LDA predicts that a parallel bilayer of SnSe2 in AbC CaB stacking (bottom-up stacking notation, uppercase anions) (remark: not checked against measurements) has an E<sub>rel</sub> (reference: AbC AbC stacking) of 106.12 meV per unit cell and a vertical distance between the nearest atomic planes of adjacent layers of 3.650 Å.

rev-vdW-DF2 predicts that a parallel bilayer of PtSe2 on HfSe2 in AbC CaB stacking (sites lettered from the bottom, anions in capitals, strained to a common lattice) (remark: not checked against measurements; sensitive to the choice of valence shells) has an E<sub>rel</sub> (reference: AbC AbC stacking) of 99.97 meV per unit cell and a vertical distance between the nearest atomic planes of adjacent layers of 3.651 Å.

r2SCAN+rVV10 predicts that a parallel bilayer of PtSe2 on SnS2 with its upper layer shifted 5/6 of the cell's long diagonal from AbC CaB stacking (sites lettered from the bottom, anions in capitals, strained to a common lattice, AbC AbC is at 1/3) (remark: not checked against measurements) has an E<sub>rel</sub> (reference: AbC AbC stacking) of 50.66 meV per unit cell, a vertical distance between the nearest atomic planes of adjacent layers of 3.499 Å and a potential step (top vacuum minus bottom vacuum) of -37.2 mV.

r2SCAN+rVV10 predicts that a parallel bilayer of SnS2 on ZrS2 midway between AbC AbC and AbC BcA stacking (stacking listed bottom to top, anions in uppercase, layers strained to a common in-plane lattice constant) (remark: not checked against measurements) has an E<sub>rel</sub> (reference: AbC AbC stacking) of 20.33 meV per unit cell, a vertical distance between the nearest atomic planes of adjacent layers of 3.164 Å and a potential step (top vacuum minus bottom vacuum) of 8.1 mV.

r2SCAN+rVV10 gives a parallel bilayer of SnSe2 on HfSe2 with its upper layer shifted 1/6 of the cell's long diagonal from AbC CaB stacking (sites lettered from the bottom, anions in capitals, strained to a common lattice, AbC AbC is at 1/3) (remark: not checked against measurements) an E<sub>rel</sub> (reference: AbC AbC stacking) of 50.35 meV per unit cell, a vertical distance between the nearest atomic planes of adjacent layers of 3.511 Å and a potential step (top vacuum minus bottom vacuum) of 39.5 mV.

HSE06-D3(BJ) on r2SCAN+rVV10 geometries gives a parallel bilayer of PtS2 on HfS2 midway between AbC AbC and AbC BcA stacking (sites lettered from the bottom, anions in capitals, strained to a common lattice) (remark: not checked against measurements; sensitive to the layer spacing, which this method didn't relax) an E<sub>rel</sub> (reference: AbC AbC stacking) of 45.54 meV per unit cell.

HSE06-D3(BJ) on r2SCAN+rVV10 geometries predicts that bilayer PtS<sub>2</sub> (parallel, AbC BcA stacking) (bottom-up stacking notation, uppercase anions) (remark: not checked against measurements; sensitive to the layer spacing, which this method didn't relax) has an E<sub>rel</sub> (reference: AbC AbC stacking) of 61.06 meV per unit cell.

HSE06-D3(BJ) on r2SCAN+rVV10 geometries predicts that a parallel bilayer of SnS2 in AbC CaB stacking (bottom-up stacking notation, uppercase anions) (remark: not checked against measurements; sensitive to the layer spacing, which this method didn't relax) has an E<sub>rel</sub> (reference: AbC AbC stacking) of 112.62 meV per unit cell.

r2SCAN+rVV10 predicts that a parallel bilayer of PtSe2 on ZrS2 with its upper layer shifted 5/12 of the cell's long diagonal from AbC CaB stacking (sites lettered from the bottom, anions in capitals, strained to a common lattice, AbC AbC is at 1/3) (remark: not checked against measurements) has an E<sub>rel</sub> (reference: AbC AbC stacking) of 12.57 meV per unit cell, a vertical distance between the nearest atomic planes of adjacent layers of 3.084 Å and a potential step (top vacuum minus bottom vacuum) of 34.4 mV.

LDA predicts that a parallel two-layer stack with ZrS<sub>2</sub> (AbC) below and HfS<sub>2</sub> (BcA) above (stacking listed bottom to top, anions in uppercase, layers strained to a common in-plane lattice constant) (remark: not checked against measurements) has an E<sub>rel</sub> (reference: AbC AbC stacking) of 38.95 meV per unit cell, a vertical distance between the nearest atomic planes of adjacent layers of 2.970 Å, a potential step (top vacuum minus bottom vacuum) of 18.7 mV, an interlayer shear frequency ω<sub>S</sub> in the rigid-layer model of 8.3 cm⁻¹ and an ω<sub>LBM</sub> (rigid layers) of 35.0 cm⁻¹.

rev-vdW-DF2 predicts that bilayer HfSe<sub>2</sub> (parallel, AbC BcA stacking) (bottom-up stacking notation, uppercase anions) (remark: not checked against measurements; sensitive to the choice of valence shells) has an E<sub>rel</sub> (reference: AbC AbC stacking) of 32.84 meV per unit cell and a vertical distance between the nearest atomic planes of adjacent layers of 3.197 Å.

LDA gives a parallel bilayer of SnS2 on HfS2 in AbC BcA stacking (sites lettered from the bottom, anions in capitals, strained to a common lattice) (remark: not checked against measurements) an E<sub>rel</sub> (reference: AbC AbC stacking) of 22.01 meV per unit cell, a vertical distance between the nearest atomic planes of adjacent layers of 2.931 Å, a potential step (top vacuum minus bottom vacuum) of -94.0 mV, an interlayer shear frequency ω<sub>S</sub> in the rigid-layer model of 12.9 cm⁻¹ and an ω<sub>LBM</sub> (rigid layers) of 32.5 cm⁻¹.